{"compound": "Sr2Au3Ge", "space_group": "R-3m, no. 166", "method": "SCAN+rVV10", "volume [Å³ per atom]": 21.7}